Formula  Space group  Case  Functional  Remark  Result
TiNbO4  -  (100) film, about 10 Å thick ({110} on the underlying tetragonal axes)  RPBE  doubtful: a missing or small moment may come from starting with too little spin, or none  near-Fermi-level density of states (DOS, window half-width ≈ 0.2 eV) 0.414 states/eV per atom
TaSiAs (1 0 0) surface  #129  5.2-Å-thick slab  PBEsol  -  near-Fermi-level density of states (DOS, window half-width ≈ 0.2 eV) 0.861 states/eV per atom
NbBSi$_{2}$ (11$\bar{2}$0) surface  #160  7.8-Å-thick slab  PBE  -  near-Fermi-level density of states (DOS, window half-width ≈ 0.2 eV) 0.530 states/eV per atom
MgAl (10$\bar{1}$0) surface  #166  8.8-Å-thick slab  PBEsol  -  near-Fermi-level density of states (DOS, window half-width ≈ 0.2 eV) 0.434 states/eV per atom
NiH  Fm-3m  (001) surface, 9.3 Å film  PBEsol  doubtful  near-Fermi-level density of states (DOS, window half-width ≈ 0.2 eV) 0.506 states/eV per atom
CuPt  P4/mmm  (110) surface, 7.8 Å film  LDA  doubtful  near-Fermi-level density of states (DOS, window half-width ≈ 0.2 eV) 0.870 states/eV per atom
titanium monosilicide  -  film, in (010) orientation,, ca. 8 Å thick, outermost titanium exchanged for zirconium  PBEsol  -  near-Fermi-level density of states (DOS, window half-width ≈ 0.2 eV) 0.694 states/eV per atom
Ag3Zn  -  (111) film, about 9 Å thick, with Pt for the outermost Ag  PBE  doubtful  near-Fermi-level density of states (DOS, window half-width ≈ 0.2 eV) 0.346 states/eV per atom
PdNi (0 0 1) surface  #59  16.2-Å-thick slab  PBE  -  near-Fermi-level density of states (DOS, window half-width ≈ 0.2 eV) 1.690 states/eV per atom; spin polarization near the Fermi level -79.93 %; highest spin moment of any atom 0.876 μ_B
Ti$_{2}$Co$_{4}$AgAl (1 0 0) surface  #65  12.1-Å-thick slab  PBEsol  -  near-Fermi-level density of states (DOS, window half-width ≈ 0.2 eV) 0.607 states/eV per atom
Sc$_{2}$In (11$\bar{2}$0) surface  #194  5.0-Å-thick slab  PBEsol  -  near-Fermi-level density of states (DOS, window half-width ≈ 0.2 eV) 1.880 states/eV per atom
Al$_{3}$Sn (1 0 0) surface  #139  10.6-Å-thick slab  revPBE+SOC  -  near-Fermi-level density of states (DOS, window half-width ≈ 0.2 eV) 0.401 states/eV per atom
Co2Sb  P4/nmm  (100) surface, 9.3 Å film  PBEsol  -  near-Fermi-level density of states (DOS, window half-width ≈ 0.2 eV) 1.326 states/eV per atom; spin polarization near the Fermi level -46.44 %; highest spin moment of any atom 1.533 μ_B
tetragonal tin monophosphide (1 0 0) surface  -  11.6-Å-thick slab  optB86b-vdW  doubtful  near-Fermi-level density of states (DOS, window half-width ≈ 0.2 eV) 0.306 states/eV per atom
LuGa$_{3}$  -  film, in (111) orientation,, ca. 10 Å thick, outermost gallium exchanged for thallium  LDA (VWN)  -  near-Fermi-level density of states (DOS, window half-width ≈ 0.2 eV) 0.468 states/eV per atom
omega-zirconium (0001) surface  -  8.3-Å-thick slab  PBEsol+SOC  -  near-Fermi-level density of states (DOS, window half-width ≈ 0.2 eV) 1.493 states/eV per atom
Ta$_{2}$NbSi$_{6}$ (0 0 1) surface  #21  6.6-Å-thick slab  r2SCAN  -  near-Fermi-level density of states (DOS, window half-width ≈ 0.2 eV) 0.800 states/eV per atom
Li2PtGa  F-43m  (110) surface, 6.3 Å film  PBEsol  -  near-Fermi-level density of states (DOS, window half-width ≈ 0.2 eV) 0.427 states/eV per atom
MgPb  Pmma  (001) surface, 5.3 Å film  PBE  -  near-Fermi-level density of states (DOS, window half-width ≈ 0.2 eV) 0.499 states/eV per atom
AuIn$_{2}$Sn$_{2}$ (0 0 1) surface  #12  12.7-Å-thick slab  PBE  doubtful  near-Fermi-level density of states (DOS, window half-width ≈ 0.2 eV) 0.501 states/eV per atom
ZrTa$_{2}$C$_{3}$  #164  -  optB88-vdW  -  near-Fermi-level density of states (DOS, window half-width ≈ 0.2 eV) 0.292 states/eV per atom
elemental gallium  -  film, in (010) orientation,, ca. 12 Å thick, outermost gallium exchanged for mercury  PBE  -  near-Fermi-level density of states (DOS, window half-width ≈ 0.2 eV) 0.549 states/eV per atom
Zr$_{5}$Te$_{4}$  #87  -  PBEsol  -  near-Fermi-level density of states (DOS, window half-width ≈ 0.2 eV) 0.603 states/eV per atom
TiAu2  I4/mmm  -  WC  -  near-Fermi-level density of states (DOS, window half-width ≈ 0.2 eV) 0.586 states/eV per atom; average Fermi velocity 2.137 10⁵ m/s; spin polarization near the Fermi level 35.87 %; highest spin moment of any atom 0.248 μ_B
CuSnO$_{2}$  #99  free-standing 2D crystal, layer count 1  rev-vdW-DF2  doubtful  near-Fermi-level density of states (DOS, window half-width ≈ 0.2 eV) 0.247 states/eV per atom
YPbPS  #123  -  optB88-vdW  -  near-Fermi-level density of states (DOS, window half-width ≈ 0.2 eV) 0.062 states/eV per atom
MoAlB MAB phase  Cmcm  (001) surface, 7.7 Å film  WC  -  near-Fermi-level density of states (DOS, window half-width ≈ 0.2 eV) 0.500 states/eV per atom
Ta$_{3}$CN$_{2}$ (0 1 0) surface  #38  4.6-Å-thick slab  PW91  -  near-Fermi-level density of states (DOS, window half-width ≈ 0.2 eV) 1.067 states/eV per atom
MnS2  Pa-3  (001) surface, 5.5 Å film  LDA  doubtful  near-Fermi-level density of states (DOS, window half-width ≈ 0.2 eV) 0.270 states/eV per atom; spin polarization near the Fermi level -88.94 %
Li2AlGa2As  P3m1  (11-20) surface, 8.5 Å film  PBE+D3(BJ)  -  near-Fermi-level density of states (DOS, window half-width ≈ 0.2 eV) 0.152 states/eV per atom
HfZrTiN3  Imm2  (010) surface, 4.4 Å film  PBE  -  near-Fermi-level density of states (DOS, window half-width ≈ 0.2 eV) 0.487 states/eV per atom
MoGeSi (1 1 0) surface  #107  7.0-Å-thick slab  PBE  -  near-Fermi-level density of states (DOS, window half-width ≈ 0.2 eV) 0.734 states/eV per atom